When neutral C(Si) (3-fold site) in GeSi4C5 [C2] (relative to the pure elements, supercell of 40 atoms) is calculated with mBEEF (remark: doubtful: it includes the strain energy of another functional's geometry), the energy of formation is 2.8 eV.
When a two-dimensional (2D) nanosheet of Pt2TaS2Se4 [Cm] (2-layer) is calculated with r2SCAN+rVV10 (remark: doubtful), the electron work function is 4.9 eV.
We ran HLE17 on a (110)-oriented surface of AgNiMg2 [Fm-3m] (4.5 Å thin film) and found that its DOS within ~0.2 eV of EF is 0.494 states/eV per atom.
When In(Ge) in YGeS [I4/mmm] (substituted fraction x = 1/10) is calculated with AM05 (remark: doubtful: it includes the strain energy of another functional's geometry), the substitutional energy is 0.4 eV.
We ran HSE06 on In(Pb) (site 1 of 2) in SnPb3O6 [R-3] (doped with 8.33% indium) and found that its computed max. energy gap near EF is 1.540 eV and its maximum atom-resolved spin moment is 0.099 Bohr magnetons.
We ran r2SCAN-L on Zr(Ir) in B2 AlIr (substituted fraction x = 1/16) (remark: doubtful: it includes the strain energy of another functional's geometry) and found that its substitutional energy is 2.9 eV.
We ran PET-MAD-S 1.6 (machine-learned potential) on Sn(Zr) (next to 6 Te) in Zr3Se2Te4 [P-3m1] (substituted fraction x = 1/12) (remark: doubtful: it includes the strain energy of another functional's geometry) and found that its substitutional energy is 3.0 eV.
When neutral Vac(O) in portlandite CaH2O2 (relative to the pure elements, supercell of 45 atoms) is calculated with MS0 (remark: doubtful: it includes the strain energy of another functional's geometry), the energy of formation is 4.1 eV.
When zinc-blende mercury selenide [F-43m] is calculated with PBE0 (remark: doubtful: the k-mesh, or the interpolation on it, may be too coarse), the computed max. energy gap near EF is 0.444 eV and the computed energy gap between occupied and unoccupied states is 0.444 eV. In the lab, it shows a band gap of 0.0 eV (zero-gap material).
We ran HSE06 on neutral Mo(Se) (site 4 of 4) in Mo4SSe4Te3 [Cm] (relative to the pure elements, supercell of 24 atoms) (remark: doubtful: it includes the strain energy of another functional's geometry) and found that its energy of formation is 4.8 eV.
When neutral C(i) in Zr2N [P-3m1] (supercell of 27 atoms) is calculated with HSE12s, the DOS within ~0.4 eV of EF is 0.519 states/eV per atom.
We ran HISS on neutral Vac(S) (site 2 of 4) in MnCu4Si2S7 [P1] (supercell of 28 atoms) and found that its computed max. energy gap near EF is 2.326 eV, its computed energy gap between occupied and unoccupied states is 2.326 eV, its total magnetization of the cell is 10 Bohr magnetons and its maximum atom-resolved spin moment is 4.569 Bohr magnetons.
We ran r2SCAN on W substituting for Ti in baddeleyite-type TiO2 [P21/c] (1 in 8) and found that its total magnetization of the cell is 2 Bohr magnetons.
When the (100) surface of Zr2IrZn [P21/m] (10.1 Å film) is calculated with r2SCAN, the electron work function is 4.3 eV.
We ran r2SCAN on O(N) in Ga3InN2As2 [Cmm2] (substituted fraction x = 1/8) (remark: doubtful: a label or description may not fit the structure that was computed) and found that its mean dopant-site bond length (CN = 4) is 2.373 Å.
When a neutral Ti vacancy in TiTaRu4Al2 [P4/mmm] (32-atom cell) is calculated with SOGGA, the DOS within ~0.4 eV of EF is 0.676 states/eV per atom.